Computed values

Q: What does r²SCAN+SOC give for CoTa2 (space group I4/mcm, No. 140) (-2% isotropic strain within the (110) plane)?
A: The E(ε) − E(0) is 12.81 meV per atom and the average in-plane normal stress (+ tensile, − compressive) is -6.933 GPa.

Task: estimate the r²SCAN result for K2Li2SeTe (space group P4mm) (+2.4% uniaxial strain along [110], other dimensions held).
Answer: E(ε) − E(0) 2.242 meV per atom and σ (uniaxial, tension positive) 1.062 GPa

Q: What does r²SCAN give for Al2SrS4 (space group I422, No. 97) (+1.6% isotropic strain within the (110) plane)?
A: The E(ε) − E(0) is 3.700 meV per atom and the average in-plane normal stress (+ tensile, − compressive) is 1.529 GPa.

Q: What does GGA-PBEsol give for ScSbSe (space group P4/nmm, No. 129) (under uniaxial strain of +4.5% in the [001] direction) (remark: doubtful)?
A: The E(ε) − E(0) is 14.44 meV per atom.

Q: What does PET-OMAD-S+D3(BJ) (machine-learned potential) give for chalcopyrite CuBSe2 (under uniaxial strain of -1.5% in the [001] direction)?
A: The E(ε) − E(0) is 0.861 meV per atom and the σ (uniaxial, tension positive) is -1.150 GPa.

Task: estimate the GGA-PBEsol result for zinc-blende GaN (space group F-43m, No. 216) (shear strain of +3.6% between the [110] and [001] directions).
Answer: E(ε) − E(0) 6.940 meV per atom and shearing stress 5.421 GPa

Task: estimate the LDA result for SiTe2 (space group I-42d, No. 122) (under uniaxial strain of +1.6% in the [001] direction) (remark: doubtful: it relaxed to a cell whose proportions differ from the given one's by over 8%).
Answer: E(ε) − E(0) 0.150 meV per atom and σ (uniaxial, tension positive) 0.052 GPa

Q: What does r²SCAN+D3(BJ) give for Ga5InTe3Se3 (space group Cm, No. 8) (under uniaxial strain of -2% in the [010] direction)?
A: The E(ε) − E(0) is 2.625 meV per atom and the σ (uniaxial, tension positive) is -1.503 GPa.